ScCu2Al in Fm-3m by r2SCAN meta-GGA → V/N 14.6 Å³ per atom
2H-barium nickelate by r2SCAN+U+rVV10 → calculated min. direct gap 1.99 eV
Al2GaN3 in Cm by r2SCAN meta-GGA → volumetric mass density 4.27 g/cm^3, E_compound − E_competing phases 6 meV per atom, cohesion energy 5.36 eV atom⁻¹
Au2BaSe4Si in C2221 by r2SCAN meta-GGA → optical dielectric constant calculated with r2SCAN 7.03